Calculated properties

1. CaTaFe4 (space group No. 216), neutral point defect Vac_Ta, 24-atom supercell, referenced to the pure elements: MACE-MPA-0 (machine-learned potential) formation energy 0.71 eV
2. ordered WS1.25Se0.75 (space group No. 1), neutral point defect Se_S (site 5 of 5), 24-atom supercell, referenced to the pure elements: r2SCAN+rVV10 (remark: doubtful: it includes the strain energy of another functional's geometry) formation energy 0.67 eV